MgZnSiO₄ in C2/m, No. 12, neutral silicon vacancy (V_Si), 28-atom simulation cell, with respect to the elemental phases by r2SCAN -> formation energy 13.56 eV